DFT results

compound, symmetry, functional, remark, formation energy from the elements [eV per atom]
rhombohedral BaNi3, R-3m, DFT (r2SCAN), -, 0.01
tetragonal NaCuHgSnTe4, I-4, DFT (r2SCAN), -, -0.34
hexagonal Hf3Pt2PdAl3, P-62m, optB88-vdW, -, -0.95
tetragonal Sc5Au3, P4/mmm, MACE-MPA-0 (machine-learned potential), -, -0.58
PdPtNiTe6, P312, DFT (PBEsol), -, -0.34
HfPtMn, I4mm, DFT-LDA, doubtful: it includes the strain energy of another functional's geometry, -0.39
trigonal VMo3S7Se, P3m1, DFT-LDA, doubtful: it includes the strain energy of another functional's geometry, -1.03
cubic Cs3NaNb4O12, Im-3m, r²SCAN+rVV10, -, -2.64
cubic Fe11Si5, Pm-3m, optB88-vdW, doubtful: it includes the strain energy of another functional's geometry, -0.24
cubic LuFeZn4, F-43m, PET-OMat-S (machine-learned potential), -, -0.14
orthorhombic Be8HfZr3, Fmmm, DFT (r2SCAN), -, -0.19
Fe2Ru9Cu, P4/mmm, DFT (PBEsol), -, 0.20
orthorhombic YCoGe2, Cmcm, DFT (r2SCAN), -, -0.63
trigonal Rh6FeIr, P-3m1, DFT (r2SCAN), -, -0.05
monoclinic SnHg2STe2, C2/m, hybrid DFT (HSE06), doubtful: it includes the strain energy of another functional's geometry, -0.15
IrPtNi2Al4, R-3m, MS-PBEl, -, -0.86